Al₂PAs (R3m)
functional: GFN1-xTB (tight binding)
remark: doubtful: it includes the strain energy of another functional's geometry
energy relative to the P-4m2 order: 2.549 meV/atom

AlGaP₂ (Ima2)
functional: PET-OMAD-S (machine-learned potential)
energy relative to the P-4m2 order: -0.630 meV/atom

RbYCdN₂ (P222)
functional: DFT (PBEsol)
energy relative to the P-4m2 order: 128.8 meV/atom

Ga₂PAs (Ima2)
functional: DFT (PBEsol)
energy relative to the P-4m2 order: 0.854 meV/atom

CuPt-ordered InGaSb₂
functional: SevenNet-0 (machine-learned potential)
energy relative to the P-4m2 order: 3.500 meV/atom

Mg₂SSe (F4̄3m)
functional: WC
remark: doubtful: it includes the strain energy of another functional's geometry
energy relative to the P-4m2 order: 1.908 meV/atom

CuPt-ordered AlGaAs₂
functional: GFN1-xTB (tight binding)
energy relative to the P-4m2 order: 4.962 meV/atom

SnGe₃ (C2/m)
functional: PET-OMat-S (machine-learned potential)
energy relative to the P-4m2 order: -4.183 meV/atom